Compound; Space group; System; Method; Result; observed
Ba6 Ni2 O7 Si1; P1; dopants on mutually distant sites; BEEF-vdW; "net spin moment of the cell 5.999 μB; largest spin moment on one atom 1.273 μB"; -
copper indium sulfide (CuInS2); Pna2_1; (010)-oriented surface, slab thickness = 11.6 Å; hybrid DFT (HSE06); electron affinity 4.1 eV; CuInS2 (chalcopyrite, I-42d): electron affinity 4.04 eV
Mg1 Rh4 Zr3; R-3m; -; DFT (r2SCAN); "lattice constant a 4.595 Å; lattice constant c 22.47 Å"; -
ordered In0.25Ga0.375Al0.375Sb; P1; -; r²SCAN0+SOC; "calculated widest gap near the Fermi level 1.360 eV; calculated gap between filled and empty levels 1.360 eV"; -